Calculated properties

According to r²SCAN, ordered In0.5Al0.5N in Pmc21 (at 300 K) has a median phonon mean free path for heat conduction of 420 nm, a median v_g of heat-carrying phonons of 3.5 km s⁻¹ and a τ_median of heat-conducting phonons of 120 ps.